Computed values

HSE gives a nearest-neighbor Mg_Al–N_O pair in rhombohedral lanthanum aluminate (No. 167) (remark: Mg_Al–N_O(+1) is lower with its parts further apart) a total magnetisation (charge state +1) of 1 μ_B.
HSE gives a nearest-neighbor Cl_O–Sr_Zr pair in monoclinic zirconia (No. 14) (remark: Cl_O–Sr_Zr(+1) is lower with its parts further apart) a total magnetisation (charge state +1) of 0 μ_B.
HSE predicts that a nearest-neighbor As_C–As_C pair in carbon (No. 227) (remark: As_C–As_C(-2) is lower with its parts further apart) has a total magnetisation (charge state -2) of 0 μ_B.
HSE gives a nearest-neighbor Al_Si–Al_Si pair in quartz (silica) (No. 154) (remark: the host may rearrange around Al_Si–Al_Si(+1)) a total magnetisation (charge state +1) of 1 μ_B.
HSE gives a nearest-neighbor F_O–P_Ge pair in alpha-quartz germanium dioxide a total magnetisation (charge state +2) of 0 μ_B.
HSE predicts that Si on Al's site next to a vacancy of O in θ-Al2O3 (C2/m) has a total magnetisation (charge state +1) of 0 μ_B, a total magnetisation (charge state 0) of 1 μ_B and a total magnetisation (charge state -1) of 0 μ_B.
HSE predicts that a nearest-neighbor Ba_Hf–C_O pair in baddeleyite-type hafnium oxide (remark: the host may rearrange around Ba_Hf–C_O(+4); Ba_Hf–C_O(+4) may not be converged) has a total magnetisation (charge state +4) of 0 μ_B.